Calculated properties

| formula | symmetry | theory | electrons per atom (filled shells, Ce 5d) | band centre from the Fermi level (filled shells, Ce 5d) [eV] | electrons per atom (filled shells, Ce 4f) | band centre from the Fermi level (filled shells, Ce 4f) [eV] | electrons per atom (filled shells, Yb 5d) | band centre from the Fermi level (filled shells, Yb 5d) [eV] |
|---|---|---|---|---|---|---|---|---|
| CeYbSi<sub>2</sub>O<sub>7</sub> | C2 | r²SCAN+U | 1.2 | -5.05 | 1.1 | -0.70 | 1.0 | -4.88 |